1. CoAl12 (Im-3), (001) surface, 7.4 Å film: optPBE-vdW work function 4.15 eV
2. In5AlAs3Sb3 (Amm2), Sn substituting for As (next to 6 In), 1 in 12: DFT-PBEsol density of states within about 0.4 eV of the Fermi level 0.372 states/eV per atom
3. (010)-oriented Al4 Au1 Pd1 Y2 surface (Amm2), 10.9-Å-thick slab: DFT-r2SCAN work function 4.05 eV
4. Ag5 Cu4 (P31m): SCAN+rVV10 density of states within about 0.4 eV of the Fermi level 0.249 states/eV per atom